HSE predicts that W2IrRh3Al2 (Cmcm) (remark: doubtful: it includes the strain energy of another functional's geometry) has an energy relative to the I4mm order of -0.932 meV/atom. HSE gives Sr3MnFeO7 (Cmcm) (remark: not the ground state; doubtful: it includes the strain energy of another functional's geometry) an energy relative to the I4mm order of -6.455 meV/atom.